Simulation summary

Compound; Space group; Case; Method; Result
ordered Cd0.2Zn0.8S; I-4m2; -; PBE+D3; hole mass (harmonic mean over directions) 0.361 m_e
Co3GeRuSi3; R3; -; MACE-MPA-0 (machine-learned potential); elastic constant C44 113.4 GPa
CaO5Ti2; Pmmn; P = 15 GPa; DFT-PBE; volume 11 Å³ per atom
ordered Ga0.75Al0.25N; Pm; biaxially strained by -2% in the (001) plane; DFT-PBEsol; "longest distance from Ga to its first shell of neighbours 1.948 Å; strain normal to the (001) plane 1.335 %"